Computed values

compound, system, method, electronic density of states near the Fermi level (within about 0.2 eV) [states/eV per atom], mean Fermi speed [10⁵ m/s]
1T-niobium diselenide, +1.2% uniaxial strain along [1-100], optB88-vdW, 0.640, 4.271